Calculations on SiH3(NEt2) adsorbed on Ru(0001), with a full layer of H in fcc hollows (coverage 0.99 per nm², intact) with r²SCAN+rVV10 yield a deformation energy of the surface of 1.74 eV, a deformation energy of the adsorbate of 1.74 eV, an interaction energy of the deformed adsorbate and surface of -4.23 eV and a nonlocal dispersion term of the adsorption energy of -0.68 eV.